Calculated properties

Task: estimate the HSE result for a neutral selenium self-interstitial (Seᵢ) in Ga₃In₄Te₆Se (P1̄) (28-atom cell, from the pure elements) (remark: doubtful: it includes the strain energy of another functional's geometry).
Answer: defect formation enthalpy ΔHf 1.29 eV

Task: estimate the r²SCAN result for a neutral manganese-on-lanthanum antisite (MnLa) in Ir₃MnLa₂Si₄ (P4̄m2) (30-atom cell, from the pure elements).
Answer: defect formation enthalpy ΔHf 3.08 eV

Task: estimate the HSE result for a neutral germanium-on-carbon antisite (GeC) (site 7 of 7) in Sn₂Si₆C₇Ge (R3m) (48-atom cell, from the pure elements) (remark: doubtful: it includes the strain energy of another functional's geometry).
Answer: defect formation enthalpy ΔHf 1.45 eV

Q: What does GGA-PBEsol give for a neutral magnesium-on-cadmium antisite (MgCd) (site 1 of 3) in ZnCd₆MgS₈ (P4̄2m) (32-atom cell, from the pure elements)?
A: The defect formation enthalpy ΔHf is -1.57 eV.

Task: estimate the PET-OMat-S (machine-learned potential) result for a neutral gallium vacancy (VGa) in GaZn₂Sc (P4/mmm) (32-atom cell, from the pure elements).
Answer: defect formation enthalpy ΔHf 1.55 eV

Task: estimate the GGA-PBEsol result for a neutral lead vacancy (VPb) in PbSr₄O₅ (I4) (40-atom cell, from the pure elements).
Answer: defect formation enthalpy ΔHf 1.80 eV

Task: estimate the MACE-MPA-0 (machine-learned potential) result for a neutral molybdenum vacancy (VMo) in MoNb₂CN₂ (P3m1) (24-atom cell, from the pure elements).
Answer: defect formation enthalpy ΔHf 2.62 eV

Q: What does MACE-MPA-0+D3(BJ) (machine-learned potential) give for a neutral Bi vacancy (8-fold site) in Bi3O4Br (P4/mmm) (32-atom cell, from the pure elements)?
A: The defect formation enthalpy ΔHf is 5.95 eV.

Q: What does HSE give for a neutral aluminum-on-magnesium antisite (AlMg) (site 2 of 7) in SnAlMg₁₄ (Amm2) (32-atom cell, from the pure elements) (remark: doubtful: it includes the strain energy of another functional's geometry)?
A: The defect formation enthalpy ΔHf is 0.03 eV.

Q: What does r2SCAN+SOC give for a neutral ytterbium-on-zinc antisite (YbZn) (site 2 of 3) in Zn₁₁Yb (I4₁/amd) (24-atom cell, Yb-rich) (remark: doubtful: it includes the strain energy of another functional's geometry)?
A: The defect formation enthalpy ΔHf is 1.58 eV.

Q: What does DFT-LDA give for neutral interstitial carbon (Cᵢ) in Zr₃YN₄ (Pm3̄m) (32-atom cell, from the pure elements) (remark: doubtful: it includes the strain energy of another functional's geometry)?
A: The defect formation enthalpy ΔHf is 3.69 eV.

Task: estimate the WC result for neutral interstitial copper (Cuᵢ) in ordered Ba₀.₅Sr₀.₅Te (R3̄m) (28-atom cell, from the pure elements) (remark: doubtful: it includes the strain energy of another functional's geometry).
Answer: defect formation enthalpy ΔHf 1.93 eV